Calculated properties

a (110)-oriented Ni$_{5}$As$_{2}$ surface [Ibam, orthorhombic] (10.3 Å film) was studied in DFT-LDA, where its work function equals 4.72 eV.
Within HSE12, a (101)-oriented YHfNi surface [P4/nmm, tetragonal] (14.6 Å film) is found to have a work function of 2.77 eV.
A (100) film of Ca$_{2}$Au$_{2}$Zn (about 11 Å thick (on the ordered crystal's own axes), with Sr for the outermost Ca) was studied in DFT (PBEsol), where its work function equals 2.67 eV.
a (101)-oriented BaCaGa surface [P4/nmm, tetragonal] (17.2 Å film) was studied in rVV10, where its work function equals 2.65 eV.
Within rev-vdW-DF2, the (11-20) surface of BaMgAuZn [R3m] (7.0 Å film) is found to have a work function of 3.23 eV.
Within DFT (r2SCAN), a (100) film of ScPd$_{2}$Cu (about 10 Å thick ({110} on the underlying tetragonal axes), with Au for the outermost Cu) is found to have a work function of 3.99 eV.
a (100)-oriented HfPt$_{8}$ surface [I4/mmm, tetragonal] (16.8 Å film) was studied in DFT (PBEsol), where its work function equals 5.31 eV.
a (001)-oriented Ta$_{2}$Ru surface [I4/mmm, tetragonal] (14.5 Å film) was studied in vdW-DF2, where its work function equals 4.53 eV.
a (010)-oriented CoNiSi$_{2}$ surface [Pmc2$_{1}$, orthorhombic] (5.8 Å film) was studied in r2SCAN+rVV10, where its work function equals 4.36 eV.
Within vdW-DF2, a (10$\bar{1}$0)-oriented Ni$_{6}$Zn$_{2}$Ge surface [P$\bar{6}$2m, hexagonal] (11.7 Å film) is found to have a work function of 5.11 eV.
Within HSE03, a (010)-oriented Pd$_{5}$NiGeSi$_{2}$ surface [Amm2, orthorhombic] (22.5 Å film) is found to have a work function of 4.62 eV.
Within DFT-LDA, a (110)-oriented AgSnSb surface [F$\bar{4}$3m, cubic] (9.5 Å film) is found to have a work function of 4.72 eV.
Within DFT (PBEsol), a (101)-oriented Mn$_{2}$Pd$_{3}$ surface [I4/mmm, tetragonal] (9.0 Å film) (remark: not the ground state) is found to have a work function of 4.23 eV.
Within DFT (r2SCAN), a (10$\bar{1}$0)-oriented Fe$_{2}$Ge surface [P$\bar{6}$2m, hexagonal] (22.8 Å film) is found to have a work function of 4.62 eV.
Within DFT (r2SCAN), the (11-20) surface of Ru5Co2 [R-3m] (4.0 Å film) (remark: doubtful) is found to have a work function of 4.29 eV.
The (100) surface of CaNi2In2 [I4/mmm] (8.6 Å film) was studied in v2-sregTM, where its work function equals 4.00 eV.
a (001)-oriented Mn$_{2}$Fe surface [C2/m, monoclinic] (11.2 Å film) was studied in hybrid DFT (HSE06), where its work function equals 4.89 eV.
Within SOGGA, the (110) surface of Ti2NbPd [P4/mmm] (4.5 Å film) is found to have a work function of 4.21 eV.
Within DFT-LDA, a (11$\bar{2}$0)-oriented ZrNiSi surface [P6$_{3}$mc, hexagonal] (4.0 Å film) is found to have a work function of 4.36 eV.
A (100) film of Co3PtNi2 (about 11 Å thick (on the ordered crystal's own axes), with Cu for the outermost Ni) was studied in HISS (remark: doubtful: the cells may be in different spin or electronic states, so their differences needn't come from the stated change), where its work function equals 4.04 eV.
Within DFT (PBEsol), a (10$\bar{1}$0)-oriented MgHfN$_{2}$ surface [R$\bar{3}$m, rhombohedral] (5.5 Å film) is found to have a work function of 4.25 eV.
The (010) surface of IrPdSi2 [Pmc21] (12.1 Å film) was studied in hybrid DFT (HSE06) (remark: doubtful), where its work function equals 4.34 eV.
Within hybrid DFT (HSE06), a sheet of SnMoSe4 is found to have a work function of 5.57 eV.
a (110)-oriented Co$_{2}$NiAl$_{3}$ surface [P4/mmm, tetragonal] (8.0 Å film) was studied in r2SCAN+rVV10, where its work function equals 4.92 eV.
a (110)-oriented Ca$_{2}$Pd$_{2}$In$_{3}$ surface [C2/m, monoclinic] (8.0 Å film) was studied in DFT (r2SCAN), where its work function equals 3.16 eV.
Within DFT (r2SCAN), a (11$\bar{2}$0)-oriented CuInSn surface [R$\bar{3}$m, rhombohedral] (4.5 Å film) is found to have a work function of 4.21 eV.
A (001) film of Ca$_{4}$LaSe$_{5}$ (about 15 Å thick ({100} on the underlying cubic axes), with Sr for the outermost Ca) was studied in HSEsol+SOC, where its work function equals 2.09 eV.
a (010)-oriented Pd$_{4}$Ni$_{2}$Ge$_{2}$Si surface [Amm2, orthorhombic] (21.7 Å film) was studied in HISS, where its work function equals 4.66 eV.
Within HSE12s, a (110) film of MgZrZn$_{2}$ (about 12 Å thick, with Hf for the outermost Mg) is found to have a work function of 4.26 eV.
Within DFT (PBEsol), a (110)-oriented ScAuZnAl surface [F$\bar{4}$3m, cubic] (4.5 Å film) is found to have a work function of 4.18 eV.
A (11-20) film of V$_{2}$AlC (about 7 Å thick (on the ordered crystal's own axes), with In for the outermost Al) was studied in HISS, where its work function equals 3.71 eV.
Within DFT (r2SCAN), a (10$\bar{1}$0)-oriented PdGaO$_{2}$ surface [R$\bar{3}$m, rhombohedral] (8.4 Å film) is found to have a work function of 5.72 eV.